When substitutional As complexed with a vacancy in Ge (at the measured lattice, charge -2, spin 1/2, about Cs symmetry, nucleus: Ge with 3 Ge at 2.48 to 2.53 Å, with the most spin, mean of 2 alike) is calculated with DD-PBE0 on HSE06 geometries (remark: probably depends on the cell's size; sensitive to the k-mesh; the isotropic part lacks core polarization), the ⁷³Ge isotropic HF parameter a is -138 MHz and the b(⁷³Ge) (hyperfine tensor with A∥ = a + 2b) is -5.13 MHz.
When N incorporated on the O sublattice complexed with N incorporated on the O sublattice in argutite (GeO$_2$) (charge +1, spin 1/2, about C1 symmetry, nucleus: Ge with 5 O at 1.84 to 1.93 Å and 1 N at 1.93 Å, 1.93 Å from the atom with the most spin) is calculated with r2SCAN on HSE06 geometries (remark: this charge is never the stable one; the isotropic part lacks core polarization), the ⁷³Ge isotropic HF parameter a is 15.5 MHz and the b(⁷³Ge) (hyperfine tensor with A∥ = a + 2b) is 0.45 MHz.